Within HSE12, CaZn₂Al intermetallic [R-3m] is found to have a density of states within about 0.2 eV of the Fermi energy of 0.325 states/eV per atom and an avg. Fermi velocity vF of 8.825 10⁵ m/s. In experiments on unstrained CoPt3 (Cu3Au type, Pm-3m), the ordered moment is 1.64 μB (for Co, atomically ordered). Within mBEEF, CoPt₃ intermetallic [C2/m] ((001)-plane biaxial strain: +3.6%) is found to have a density of states within about 0.2 eV of the Fermi energy of 1.038 states/eV per atom, an avg. Fermi velocity vF of 3.434 10⁵ m/s, a near-EF spin polarization of -31.80 % and a maximum site-projected spin moment of 2.240 μ_B. Within GGA-PBEsol, calcium zinc germanide (CaZnGe) [P6₃/mmc] is found to have a density of states within about 0.2 eV of the Fermi energy of 0.206 states/eV per atom, a ħω_p (directional average) of 1.746 eV, an ωp (basal plane) of 2.005 eV, a ħω_p,c of 1.052 eV, a (ρλ)_avg over directions of 80.64 10⁻¹⁶ Ω m² and a resistivity–mean free path product in the basal plane of 71.76 10⁻¹⁶ Ω m². RhCo₂Al₄ intermetallic [R-3m] was studied in AM05, where its density of states within about 0.2 eV of the Fermi energy equals 0.609 states/eV per atom. LuCuGe [P63/mmc] (on the lattice of LuCuSi) was studied in HSE, where its density of states within about 0.2 eV of the Fermi energy equals 0.208 states/eV per atom. Within rVV10, NbSTe [P3m1] (on the lattice of VSTe) is found to have a density of states within about 0.2 eV of the Fermi energy of 0.818 states/eV per atom. CuRh₂Pt intermetallic [I-4m2] was studied in r²SCAN, where its density of states within about 0.2 eV of the Fermi energy equals 0.845 states/eV per atom, its avg. Fermi velocity vF equals 3.289 10⁵ m/s, its ħω_p (directional average) equals 4.950 eV, its ωp (basal plane) equals 5.585 eV, its ħω_p,c equals 3.335 eV and its (ρλ)_avg over directions equals 10.33 10⁻¹⁶ Ω m². RhPt5 [C2/m] was studied in r²SCAN, where its density of states within about 0.2 eV of the Fermi energy equals 1.763 states/eV per atom. Mg6In2N [Fm-3m] was studied in r2SCAN+D4, where its density of states within about 0.2 eV of the Fermi energy equals 0.421 states/eV per atom. Within SCAN, PtPd intermetallic [Pmmn] is found to have a density of states within about 0.2 eV of the Fermi energy of 1.744 states/eV per atom and an avg. Fermi velocity vF of 2.894 10⁵ m/s. Within GGA-PBEsol, divanadium hydride [C2/m] is found to have a density of states within about 0.2 eV of the Fermi energy of 0.714 states/eV per atom, an avg. Fermi velocity vF of 3.472 10⁵ m/s, a ħω_p (directional average) of 5.698 eV and a (ρλ)_avg over directions of 6.756 10⁻¹⁶ Ω m². ZrHf2W [P4/mmm] was studied in GGA-PBEsol, where its density of states within about 0.2 eV of the Fermi energy equals 1.419 states/eV per atom, its avg. Fermi velocity vF equals 3.789 10⁵ m/s, its polycrystalline shear modulus in the Voigt-Reuss-Hill approximation equals 48.37 GPa, its polycrystalline Young's modulus (Hill) equals 128.8 GPa, its c11 equals 202.6 GPa and its c12 equals 96.30 GPa.